Simulation summary

[rev-vdW-DF2] the reaction Cu(P(CH3)3)(acac)* → Cu(P(CH3)3)* + acac* on Al-terminated θ-CuAl2(001) precovered with 16.4 H per nm², 1.83 nm² cell, acac: acetylacetonate (remark: the surface itself rearranges; the layer rearranges into a higher form than its reference, and a lower one may exist; may include a further rebuilding of the surface; further bonds break past the saddle): copper-oxygen distance in the activated complex (bond being broken) = 2.42 Å, ν_imag of the transition state (magnitude, slab frozen) = 203 1/cm, Bader charge on the adsorbate in the transition state (net) = -2.31 e, ZPE correction to the forward barrier = -0.05 eV